According to hybrid DFT (HSE06), C on O's site next to Ge on Ga's site in beta-Ga2O3 (C2/m) (remark: the host may rearrange around C_O–Ge_Ga(+7); C_O–Ge_Ga(+7) may not be converged; shallow levels aren't counted) has a highest stable charge state q_max of 7 e.